Calculated properties

Compound & Case & Theory & Remark & O 1s binding energy shift in the initial-state approximation, relative to the O mean in the pristine film [eV] & Initial-state O 1s core-level shift (CLS) from the same atom's binding energy in the pristine structure [eV] \\
\hline
Ga-Zn-O in the amorphous phase (Ga:Zn at. ratio 2:1) & O atom (bonded to 3 Ga; 3.36 Å from the defect) at interstitial H (charge +1; as a hydroxyl; nearest metals Ga at 2.5 Å, Ga at 2.6 Å, Ga at 2.7 Å, Zn at 2.9 Å and Ga at 2.9 Å) & r2SCAN & not checked against measurements; a learned potential made the glass; includes a lasting rearrangement of the glass; without the cell's charged background, about 0.2 eV higher per unit of positive charge; with the core hole its sign may differ & 0.30 & 0.31 \\
non-crystalline In–Ga–Zn oxide with [In]:[Ga]:[Zn] = 3:1:1 & O atom (bonded to 2 In and 2 Zn; 3.32 Å from the defect) at an O vacancy (charge 0; the missing O was bonded to 2 In and 2 Zn; nearest metals In at 1.6 Å, In at 1.8 Å, Zn at 2.3 Å, Zn at 2.5 Å and Zn at 3.2 Å) & r2SCAN & not checked against measurements; a learned potential made the glass; includes a lasting rearrangement of the glass; with the core hole its sign may differ & -0.24 & 0.20 \\
amorphous In-Ga oxide (In:Ga = 2:1) & O atom (bonded to 2 In and 1 Ga; 3.06 Å from the defect) at an O vacancy holding one H (charge +1; as H on metal; the missing O was bonded to 4 In; nearest metals In at 2.2 Å, In at 2.2 Å, In at 2.5 Å, In at 2.6 Å and Ga at 3.6 Å) & r2SCAN & not checked against measurements; a learned potential made the glass; without the cell's charged background, about 0.2 eV higher per unit of positive charge; with the core hole its sign may differ & -0.17 & 0.03 \\
non-crystalline In–Ga–Zn oxide with [In]:[Ga]:[Zn] = 3:2:1 & O atom (bonded to 3 In and 1 Ga; 1.53 Å from the defect) at an O vacancy (charge +2; the missing O was bonded to 2 In, 1 Ga and 1 Zn; nearest metals Ga at 2.0 Å, In at 2.1 Å, Zn at 2.2 Å, In at 2.2 Å and In at 3.4 Å) & r2SCAN & not checked against measurements; a learned potential made the glass; without the cell's charged background, about 0.2 eV higher per unit of positive charge; with the core hole its sign may differ & 0.04 & 0.13 \\
Ga-Zn-O in the amorphous phase (Ga:Zn at. ratio 1:5) & O atom (bonded to 1 Ga and 3 Zn; 3.23 Å from the defect) at an O vacancy holding two H (charge 0; as two H on metals; the missing O was bonded to 1 Ga and 3 Zn; nearest metals Ga at 1.8 Å, Zn at 2.0 Å, Zn at 2.7 Å, Zn at 2.8 Å and Zn at 3.1 Å) & r2SCAN & not checked against measurements; a learned potential made the glass; with the core hole its sign may differ & 0.13 & 0.01 \\
In-Ga-O in the amorphous phase (In:Ga at. ratio 1:2) & O atom (bonded to 1 In and 3 Ga; to 3 Ga without the defect; 3.55 Å from the defect) at an O vacancy (charge 0; the missing O was bonded to 1 In and 2 Ga; nearest metals Ga at 1.7 Å, In at 1.8 Å, Ga at 2.4 Å, Ga at 3.4 Å and Ga at 3.4 Å) & r2SCAN & not checked against measurements; a learned potential made the glass; it may ionize in a larger cell; with the core hole its sign may differ & 1.01 & 0.40 \\
amorphous In-Ga-Zn oxide (In:Ga:Zn = 5:1:6) & O atom (bonded to 1 In and 3 Zn; 3.10 Å from the defect) at an O vacancy (charge +2; the missing O was bonded to 2 In and 2 Zn; nearest metals In at 2.2 Å, Zn at 2.5 Å, Zn at 2.5 Å, Zn at 2.9 Å and Zn at 3.2 Å) & r2SCAN & not checked against measurements; a learned potential made the glass; includes a lasting rearrangement of the glass; without the cell's charged background, about 0.2 eV higher per unit of positive charge; with the core hole its sign may differ & 0.25 & 0.25 \\
amorphous In-Ga-Zn oxide (In:Ga:Zn = 1:2:1) & O atom (bonded to 1 In and 2 Ga; 3.77 Å from the defect) at an O vacancy (charge +2; the missing O was bonded to 1 In and 2 Ga; nearest metals Ga at 2.0 Å, In at 2.4 Å, Ga at 3.0 Å, Ga at 3.1 Å and Ga at 3.2 Å) & r2SCAN & not checked against measurements; a learned potential made the glass; without the cell's charged background, about 0.2 eV higher per unit of positive charge; with the core hole its sign may differ & -0.32 & -0.16 \\